Computed values

## amorphous mixed oxide of indium, gallium and zinc in the atomic proportions 3:1:2, O atom (bonded to 2 In, 1 Ga and 1 Zn at 1.82 to 2.29 Å), defect-free, melt-quenched sample 6
HSE06 on r2SCAN geometries results
remark: such values missed their lab check; a learned potential made the glass
¹⁷O QCC (C_Q): 3.65 MHz

## amorphous In-Ga-Zn oxide (In:Ga:Zn = 2:1:1), Zn atom (neighbours O at 1.96, 1.97, 2.01 and 2.05 Å; nearest metal Ga at 2.91 Å; 2.12 Å from the defect) at an O vacancy (charge +2; the missing O was bonded to 2 In and 2 Zn; nearest metals Zn at 1.8 Å, Zn at 2.1 Å, In at 2.3 Å, In at 2.7 Å and Ga at 3.3 Å)
LAK on r2SCAN geometries results
remark: such values missed their lab check; a learned potential made the glass; includes a lasting rearrangement of the glass
nuclear quadrupole coupling constant C_Q of ⁶⁷Zn: 17.9 MHz
quadrupolar asymmetry parameter η_Q: 0.42